DFT results

Mg3 S2 Se1 in P3m1, trigonal, substitutional Au on the Mg site (next to 3 S and 1 Se), substitution level 1/12 / HSEsol (remark: doubtful) / theoretical largest spacing between adjacent energy levels near the Fermi level: 2.547 eV / total spin magnetic moment of the cell: 1 μ_B / highest spin moment of any atom: 0.274 μ_B
N3 Ta2 V1 in P3, trigonal / PET-OMAD-S (machine-learned potential) / elastic tensor component C44: 192.5 GPa
PbSb2O6-type CaSb2O6 in P-31m, (11-20) surface, 10.5 Å film / DFT (r2SCAN) / theoretical minimum direct band gap: 2.321 eV
Al1 Ga1 O6 Te1 in P-42_1m, tetragonal, (100) facet, 9.1 Å thick / HSE06@PBE / electron affinity: 6.4 eV
S2 Se4 Sn3 in Cm, monoclinic / r²SCAN+D3(BJ) / average electron effective mass: 0.36 mₑ
Br2 Cl3 K5 in R-3m, rhombohedral, (11-20) facet, 4.5 Å thick / DFT (PBEsol) / ionization potential (IP): 5.9 eV
Cd4 S2 Se1 Te1 in Pm, monoclinic / DFT (PBE) / theoretical energy band gap: 0.2 eV
Mg1 S1 in P6_3mc, hexagonal, substitutional P on the S site (site 4 of 4), substitution level 1/24 / DFT (PBEsol) / unit-cell edge length a: 3.998 Å / lattice parameter c: 26.22 Å / ⟨d⟩ from the doped site to its 4 NNs: 2.524 Å / change in cell volume per atom: 0.524 %